| crystal | symmetry | case | method | remark | result |
|---|---|---|---|---|---|
| MgMo2Si2 | P4/mbm | Ti substituting for Mo, 1 in 12 | HISS | - | density of states within about 0.4 eV of the Fermi energy 0.086 states/eV per atom |
| HfNb<sub>3</sub>WC<sub>5</sub> (hafnium niobium tungsten carbide) | R3m | titanium at the tungsten position, 1 in 4 | r2SCAN | - | density of states within about 0.4 eV of the Fermi energy 0.295 states/eV per atom |
| BaMo6Te8 | R-3 | neutral C interstitial, 30-atom cell | HSE06 | doubtful: the average over energy may be far from the value at the Fermi level itself, and can even change the other way | density of states within about 0.4 eV of the Fermi energy 0.240 states/eV per atom |
| Ti<sub>3</sub>ZnN (titanium zinc nitride) | R-3m | - | HSE06 | - | density of states within about 0.4 eV of the Fermi energy 0.477 states/eV per atom |
| Ca2IrB | R3m | neutral Ir vacancy, 28-atom cell | HSE06 | - | density of states within about 0.4 eV of the Fermi energy 0.484 states/eV per atom |
| TiMo<sub>2</sub>TaSi<sub>4</sub> (titanium molybdenum tantalum silicide) | Pmm2 | neutral molybdenum antisite on the titanium site, 32-atom cell | BLYP | - | density of states within about 0.4 eV of the Fermi energy 0.530 states/eV per atom |
| V<sub>3</sub>NiO<sub>8</sub> (vanadium nickel oxide) | C2 | neutral hydrogen interstitial, 24-atom cell | HSE06 | - | density of states within about 0.4 eV of the Fermi energy 0.018 states/eV per atom; cell spin magnetic moment 7 μ_B; maximum local spin moment 1.696 μ_B |
| Mg<sub>4</sub>Pt<sub>2</sub>GaSi (magnesium platinum gallium silicide) | P-6m2 | neutral gallium antisite on the magnesium site (next to 3 Ga, 4 Mg and 4 Pt), 32-atom cell | r2SCAN | - | density of states within about 0.4 eV of the Fermi energy 0.190 states/eV per atom |
| BaCuSi | P213 | - | HSE06 | - | density of states within about 0.4 eV of the Fermi energy 0.467 states/eV per atom |
| Au<sub>5</sub>CuBi intermetallic | P4/mmm | - | LDA | - | density of states within about 0.4 eV of the Fermi energy 0.366 states/eV per atom |
| SrMgNiGa intermetallic | R3m | neutral nickel antisite on the magnesium site, 32-atom cell | HSE06 | - | density of states within about 0.4 eV of the Fermi energy 0.501 states/eV per atom |
| WRh<sub>3</sub> intermetallic | P6<sub>3</sub>/mmc | tin at the tungsten position, 25% Sn | LDA | - | density of states within about 0.4 eV of the Fermi energy 0.763 states/eV per atom |
| ZrCuSn intermetallic | P31m | neutral copper antisite on the tin site (3-fold site), 27-atom cell | HSE06 | - | density of states within about 0.4 eV of the Fermi energy 0.364 states/eV per atom |
| Ba<sub>2</sub>MoO<sub>4</sub> (barium molybdenum oxide) | I4/mmm | - | HSE06 | - | density of states within about 0.4 eV of the Fermi energy 0.304 states/eV per atom |
| CaPt2ZnSi | P4/nmm | neutral Si vacancy, 30-atom cell | optB88-vdW | - | density of states within about 0.4 eV of the Fermi energy 0.437 states/eV per atom |
| CoAl<sub>7</sub> intermetallic | P2/m | gallium at the aluminum position (site 2 of 5), 1 in 28 | r2SCAN | - | density of states within about 0.4 eV of the Fermi energy 0.426 states/eV per atom |